First-principles data

When a substitutional B impurity at the C site in GdCoC (P4₂/mmc, tetragonal) (1 in 8) is calculated with DFT-PBEsol (remark: doubtful), the cell parameter a is 3.608 Å, the lattice parameter c is 6.960 Å, the mean distance between the dopant and its 2 nearest neighbours is 1.844 Å and the lattice volume change on a per-atom basis is 1.152 %.

We ran HSE12+SOC on the (100) surface plane of ZrTiAg (I4mm, tetragonal) (9.3 Å film) (remark: doubtful: it includes the strain energy of another functional's geometry) and found that its surface energy σ is 2.0 J/m2.

We ran DFT-r2SCAN on TiNi₂CuAl₂ (Amm2, orthorhombic) and found that its near-Fermi-level density of states (DOS, window half-width ≈ 0.2 eV) is 0.665 states/eV per atom.

We ran DFT-PBEsol on NbV₂Cr₂₁ (C2/m, monoclinic) and found that its near-Fermi-level density of states (DOS, window half-width ≈ 0.4 eV) is 0.656 states/eV per atom, its Voigt–Reuss–Hill shear modulus is 119.0 GPa, its Hill Young's modulus E_H is 310.7 GPa, its highest Γ-point phonon frequency of the simulation cell is 355.8 cm-1, its mixing enthalpy with respect to P4/mmm VCr₇ and P4/mmm NbCr₇ is 3.034 meV per atom and its ν (Hill average) is 0.306.